Relaxed structures from a DFT study of W substituting for Cu at the (112)[1-10] symmetric tilt grain boundary in θ-CuAl2

They can include metastable forms and reference structures, such as a clean host or a free molecule. Learned potentials proposed many of the starting structures, and made any amorphous part.

A slab (Al92Cu45W), relaxed in r2SCAN with the first 26 atoms held:
138
Lattice="8.4873 4.8752 0 0 9.7504 0 0 0 36.73" pbc="T T F"
Al 4.653 9.861 16.33
Cu 5.326 12.283 16.344
Cu 1.134 2.365 16.442
Cu 1.128 7.278 16.404
Cu 5.34 7.372 16.353
Al 7.498 8.501 16.944
Al 7.402 13.268 17.236
Al 3.289 3.054 17.622
Al 3.202 7.982 17.62
Al 0.022 5.878 18.091
Al 8.321 5.877 18.073
Cu 2.542 5.522 18.235
Cu 2.274 10.495 18.33
Al 5.314 6.227 18.544
Cu 5.461 8.673 18.502
Al 5.428 11.358 18.605
Al 1.071 3.484 19.176
Al 1.094 8.432 19.334
Cu 7.394 7.242 19.864
Cu 7.496 12.094 19.878
Cu 3.29 2.313 19.969
Cu 3.291 7.186 19.957
Al 6.75 4.679 20.083
Al 3.899 9.619 20.14
Al 6.899 9.654 20.135
Al 3.986 4.658 20.159
Al 3.206 8.312 6.54
Al 3.201 3.479 6.976
Cu 3.199 6.04 7.181
Al 7.556 6.228 7.541
Al 7.323 11.099 7.538
Al 1.128 4.96 7.659
Al 5.259 4.966 7.692
Cu 1.133 7.433 7.791
Cu 5.27 7.441 7.806
Cu 1.138 2.536 7.919
Cu 5.264 12.292 7.932
Al 1.752 9.942 7.955
Al 4.642 9.946 7.975
Al 7.391 8.646 8.603
Al 7.492 13.517 8.595
Al 3.204 7.393 9.349
Al 3.204 2.398 9.47
Cu 1.094 3.788 10.004
Cu 5.313 3.793 10.026
Al 0.334 6.22 10.022
Al 6.066 6.236 10.046
Cu 1.069 8.613 10.01
Cu 5.326 8.624 10.042
Al 0.316 1.345 10.061
Al 6.085 11.107 10.081
Al 3.201 5.055 10.681
Al 3.195 9.831 10.71
Al 7.441 8.577 11.435
Al 7.439 13.452 11.435
Al 1.838 2.513 12.095
Cu 1.075 4.945 12.102
Cu 5.318 4.96 12.13
Al 1.842 7.388 12.088
Al 4.542 7.403 12.113
Cu 1.066 9.82 12.106
Cu 5.322 9.84 12.146
Al 4.557 12.284 12.12
Al 7.44 6.226 12.746
Al 7.44 11.098 12.753
Al 3.196 4.882 13.524
Al 3.192 9.727 13.519
Cu 1.067 1.268 14.181
Al 0.255 3.644 14.151
Al 6.098 3.705 14.211
Cu 1.058 6.144 14.174
Cu 5.324 6.171 14.212
Al 0.271 8.526 14.164
Al 6.082 8.587 14.227
Cu 5.314 11.037 14.228
Al 3.188 2.526 14.853
Al 3.192 7.404 14.862
Al 7.442 5.954 15.542
Al 7.451 10.95 15.561
Al 1.782 4.774 16.069
Al 1.817 9.681 16.085
Al 4.6 4.947 16.243
Al 1.145 1.103 20.71
Al 1.183 5.896 20.69
Al 5.379 7.298 21.394
Al 5.4 12.132 21.386
Cu 7.507 6.047 22.049
Al 2.467 3.545 22.135
Cu 3.281 6.023 22.129
Al 2.49 8.425 22.145
Al 8.301 8.437 22.091
Cu 7.544 10.94 22.093
Al 8.308 13.335 22.078
Cu 3.276 10.905 22.157
Al 5.397 4.74 22.756
Al 5.398 9.608 22.763
Al 1.141 1.243 23.535
Al 1.159 6.123 23.528
Cu 7.526 4.862 24.149
Al 4.021 2.411 24.246
Cu 3.25 4.832 24.211
Al 4.009 7.283 24.246
Al 6.749 7.278 24.161
Cu 3.264 9.719 24.237
Cu 7.521 9.738 24.158
Al 6.74 12.165 24.16
Al 1.148 3.582 24.877
Al 1.159 8.468 24.884
Al 5.364 4.886 25.538
Al 5.361 9.937 25.567
Cu 7.514 8.503 26.201
Al 8.367 11.024 26.242
Cu 7.517 13.367 26.215
Cu 3.231 3.628 26.329
Al 8.319 6.103 26.282
Cu 3.249 8.536 26.344
Al 2.559 6.098 26.355
Al 2.529 10.997 26.386
Al 5.349 7.303 26.961
Al 5.29 12.315 27.326
Al 1.096 3.621 27.722
Al 1.093 8.535 27.739
Al 6.556 9.924 27.891
Al 6.518 4.954 27.973
Cu 7.409 7.321 28.433
Al 3.592 4.832 28.544
Cu 3.297 7.298 28.55
Al 3.625 9.748 28.554
Cu 7.457 12.234 28.582
Cu 3.237 2.408 28.719
Al 1.07 6.068 28.899
Al 1.061 1.223 28.997
Cu 5.476 8.537 29.562
W 5.439 3.676 29.892
Al 5.381 6.233 30.046
Al 7.875 9.152 30.113
Al 5.585 10.906 30.195
Al 7.82 4.497 30.285

A slab (Al92Cu45W), relaxed in r2SCAN with the first 26 atoms held:
138
Lattice="8.4873 4.8752 0 0 9.7504 0 0 0 36.73" pbc="T T F"
Al 4.653 9.861 16.33
Cu 5.326 12.283 16.344
Cu 1.134 2.365 16.442
Cu 1.128 7.278 16.404
Cu 5.34 7.372 16.353
Al 7.498 8.501 16.944
Al 7.402 13.268 17.236
Al 3.289 3.054 17.622
Al 3.202 7.982 17.62
Al 0.022 5.878 18.091
Al 8.321 5.877 18.073
Cu 2.542 5.522 18.235
Cu 2.274 10.495 18.33
Al 5.314 6.227 18.544
Cu 5.461 8.673 18.502
Al 5.428 11.358 18.605
Al 1.071 3.484 19.176
Al 1.094 8.432 19.334
Cu 7.394 7.242 19.864
Cu 7.496 12.094 19.878
Cu 3.29 2.313 19.969
Cu 3.291 7.186 19.957
Al 6.75 4.679 20.083
Al 3.899 9.619 20.14
Al 6.899 9.654 20.135
Al 3.986 4.658 20.159
Al 3.204 8.307 6.547
Al 3.199 3.475 6.976
Cu 3.196 6.036 7.185
Al 7.554 6.224 7.543
Al 7.321 11.096 7.539
Al 1.125 4.956 7.657
Al 5.258 4.962 7.691
Cu 1.131 7.43 7.792
Cu 5.268 7.437 7.809
Cu 1.136 2.533 7.919
Cu 5.262 12.289 7.931
Al 1.745 9.938 7.955
Al 4.637 9.945 7.979
Al 7.389 8.642 8.606
Al 7.49 13.513 8.595
Al 3.201 7.39 9.352
Al 3.202 2.394 9.47
Cu 1.091 3.784 10.004
Cu 5.31 3.791 10.025
Al 0.331 6.215 10.021
Al 6.064 6.233 10.046
Cu 1.066 8.611 10.011
Cu 5.324 8.622 10.041
Al 0.315 1.342 10.063
Al 6.083 11.104 10.081
Al 3.199 5.051 10.68
Al 3.193 9.828 10.712
Al 7.44 8.576 11.437
Al 7.436 13.449 11.436
Al 1.836 2.51 12.095
Cu 1.075 4.942 12.101
Cu 5.316 4.957 12.13
Al 1.841 7.385 12.087
Al 4.542 7.401 12.114
Cu 1.064 9.818 12.107
Cu 5.322 9.838 12.148
Al 4.556 12.28 12.12
Al 7.439 6.223 12.747
Al 7.44 11.096 12.754
Al 3.196 4.88 13.525
Al 3.191 9.725 13.521
Cu 1.066 1.267 14.182
Al 0.257 3.644 14.151
Al 6.098 3.704 14.208
Cu 1.06 6.143 14.174
Cu 5.324 6.17 14.212
Al 0.271 8.524 14.165
Al 6.087 8.585 14.225
Cu 5.314 11.036 14.231
Al 3.187 2.525 14.856
Al 3.192 7.403 14.863
Al 7.441 5.95 15.543
Al 7.452 10.949 15.561
Al 1.782 4.775 16.07
Al 1.819 9.681 16.083
Al 4.603 4.946 16.243
Al 1.126 1.102 20.706
Al 1.172 5.899 20.692
Al 5.379 7.282 21.391
Al 5.402 12.135 21.387
Al 2.46 3.545 22.119
Cu 3.272 6.025 22.116
Cu 7.509 6.04 22.073
Al 2.486 8.421 22.131
Al 8.297 8.434 22.115
Cu 3.26 10.906 22.124
Cu 7.538 10.933 22.121
Al 8.309 13.337 22.085
Al 5.415 4.741 22.749
Al 5.405 9.604 22.71
Al 1.164 6.131 23.537
Al 1.149 1.247 23.557
Al 4.054 2.403 24.16
Cu 3.274 4.826 24.169
Cu 7.555 4.851 24.191
Al 4.063 7.278 24.179
Al 6.789 7.298 24.232
Cu 3.257 9.733 24.191
Cu 7.572 9.718 24.206
Al 6.801 12.179 24.235
Al 1.151 3.599 24.913
Al 1.164 8.473 24.926
Al 5.46 9.832 25.388
Al 5.443 4.968 25.509
Cu 3.287 3.61 26.222
Al 2.449 6.151 26.235
Cu 3.308 8.482 26.238
Al 8.257 6.134 26.315
Cu 7.557 8.566 26.386
Al 2.472 10.983 26.37
Al 8.242 11.008 26.378
Cu 7.558 13.434 26.353
Al 5.494 12.244 26.929
Al 5.457 7.283 27.02
Al 1.301 3.754 27.817
Al 1.254 8.573 27.803
Al 4.565 9.906 27.752
Al 4.232 5.009 27.931
Al 7.381 4.883 28.628
Cu 7.473 7.32 28.562
Cu 3.447 7.476 28.591
Cu 7.567 12.199 28.595
W 3.468 2.447 28.656
Al 7.509 9.74 28.756
Al 1.171 1.323 28.905
Al 1.356 6.202 29.067
Cu 5.514 8.634 29.618
Cu 5.501 3.825 29.676
Al 3.264 9.733 29.925
Al 5.579 11.149 29.866
Al 5.457 6.285 29.97
Al 3.087 4.546 30.25
